{"formula": "Ti5Ta", "sg": "P-62m", "xc": "HSE12s", "computed bandgap [eV]": 0.00}
{"formula": "hexagonal pentacopper silicide", "sg": "No. 189", "xc": "mBEEF", "ΔH_f [eV atom⁻¹]": -0.04}